Computed values

formula  symmetry  system  method  result
InZnAsSe  R3m, no. 160  ε_biax = +4.5% in the (0001) plane, all other strains zero  DFT (PBEsol)  optical reflectance for 589 nm light 39.04 %; optical constant n at 589 nm 3.885; imaginary part of the refractive index at 589 nm 1.276; optical constant n at 193 nm 1.331; imaginary part of the refractive index at 193 nm 2.113
Ag₄Mg₂Eu  I4/mmm, no. 139  -  WC  optical reflectance for 589 nm light 72.96 %; optical constant n at 589 nm 1.285; imaginary part of the refractive index at 589 nm 3.713; optical constant n at 193 nm 0.907; imaginary part of the refractive index at 193 nm 1.337
ordered ZnSe₀.₈Te₀.₂  I4/mmm, no. 139  -  DFT (r2SCAN)  optical reflectance for 589 nm light 31.48 %; optical constant n at 589 nm 3.526; imaginary part of the refractive index at 589 nm 0.317; optical constant n at 193 nm 1.300; imaginary part of the refractive index at 193 nm 2.151
Sn₄CuLiNbHf  Pmm2, no. 25  -  DFT (PBEsol)  optical reflectance for 589 nm light 55.95 %; optical constant n at 589 nm 3.574; imaginary part of the refractive index at 589 nm 3.396; optical constant n at 193 nm 1.012; imaginary part of the refractive index at 193 nm 2.637
Zn₃N₂ (zinc nitride)  P3̄m1, no. 164  -  DFT (PBEsol)  optical reflectance for 589 nm light 28.74 %; optical constant n at 589 nm 3.194; imaginary part of the refractive index at 589 nm 0.582; optical constant n at 193 nm 2.040; imaginary part of the refractive index at 193 nm 1.562
ZrBi₂CaO₆  R3, no. 146  -  G0W0+BSE  optical reflectance for 589 nm light 18.29 %; optical constant n at 589 nm 2.495
Al₃Ni₂Pt  P4/mmm, no. 123  -  DFT (r2SCAN)  optical reflectance for 589 nm light 38.30 %; optical constant n at 589 nm 2.428; imaginary part of the refractive index at 589 nm 1.997; optical constant n at 193 nm 1.996; imaginary part of the refractive index at 193 nm 2.096
CV2  Pbcn  at 10 GPa  r²SCAN-L  optical reflectance for 589 nm light 57.75 %; optical constant n at 589 nm 3.723; imaginary part of the refractive index at 589 nm 3.597; optical constant n at 193 nm 1.858; imaginary part of the refractive index at 193 nm 2.896
ordered InP₀.₂₅As₀.₅Sb₀.₂₅  I4̄, no. 82  -  r²SCAN50  optical reflectance for 589 nm light 25.55 %; optical constant n at 589 nm 3.045; imaginary part of the refractive index at 589 nm 0.000; optical constant n at 193 nm 3.475; imaginary part of the refractive index at 193 nm 3.028
Pd₅YSe  P4/mmm, no. 123  in the unit cell of YPd₅Te  BEEF-vdW  optical reflectance for 589 nm light 49.64 %; optical constant n at 589 nm 3.049; imaginary part of the refractive index at 589 nm 2.797; optical constant n at 193 nm 1.169; imaginary part of the refractive index at 193 nm 1.686
SnPtSr  P2₁3, no. 198  in the unit cell of SrPtGe  DFT (r2SCAN)  optical reflectance for 589 nm light 52.81 %; optical constant n at 589 nm 2.792; imaginary part of the refractive index at 589 nm 3.047; optical constant n at 193 nm 1.342; imaginary part of the refractive index at 193 nm 1.303
LiCo₂Zr₂  Immm, no. 71  -3% [010] uniaxial strain  DFT (PBEsol)  optical reflectance for 589 nm light 53.67 %; optical constant n at 589 nm 3.287; imaginary part of the refractive index at 589 nm 3.162; optical constant n at 193 nm 0.751; imaginary part of the refractive index at 193 nm 2.102
YMg₃Te₄  Cmmm, no. 65  +3% biaxial strain parallel to (001)  SCAN  optical reflectance for 589 nm light 20.31 %; optical constant n at 589 nm 2.622; imaginary part of the refractive index at 589 nm 0.208; optical constant n at 193 nm 1.282; imaginary part of the refractive index at 193 nm 2.290
Ag3Ge  Pmmn  -  BEEF-vdW  optical reflectance for 589 nm light 66.07 %; optical constant n at 589 nm 3.086; imaginary part of the refractive index at 589 nm 4.436; optical constant n at 193 nm 0.958; imaginary part of the refractive index at 193 nm 1.634
ZrGa2-type Al₂Ti  -  +6.75% [001]/[010] shear strain  v2-sregTM  optical reflectance for 589 nm light 56.20 %; optical constant n at 589 nm 3.154; imaginary part of the refractive index at 589 nm 3.398; optical constant n at 193 nm 1.215; imaginary part of the refractive index at 193 nm 3.119
WC  P213  -  BEEF-vdW  optical reflectance for 589 nm light 53.80 %; optical constant n at 589 nm 3.191; imaginary part of the refractive index at 589 nm 3.173; optical constant n at 193 nm 2.284; imaginary part of the refractive index at 193 nm 3.147